Task: estimate the r2SCAN result for an O atom (bonded to 3 In and 1 Ga at 2.04 to 2.38 Å) in a-InGaZnO4 (defect-free, melt-quenched sample 5) (remark: such values missed their lab check; a learned potential made the glass).
Answer: quadrupole coupling C_Q of ¹⁷O -1.18 MHz and field-gradient asymmetry η 0.75